Simulation summary

With DFT-r2SCAN, we obtain for the Mg1 P4 (100) surface (P21/c, No. 14) an ionisation energy of 4.2 eV. Calculations on Cu1 N2 Ni1 Sr2 (P21/c, No. 14) with DFT-r2SCAN yield a modulus of elasticity in shear of 36 GPa and a modulus of elasticity of 94 GPa.